## InGaZnO4 in the amorphous state, O atom (bonded to 1 In, 1 Ga and 1 Zn; to 1 In, 1 Ga and 2 Zn without the defect; 3.01 Å from the defect) at interstitial H (charge -1; as H on metal; nearest metals Ga at 1.6 Å, Zn at 1.8 Å, Zn at 2.9 Å, Zn at 3.2 Å and Zn at 3.3 Å)
LAK on r²SCAN geometries results
remark: such values missed their lab check; a learned potential made the glass; the structure isn't a minimum in HSE06; usually not the lowest form at this charge
¹⁷O QCC (C_Q): 5.17 MHz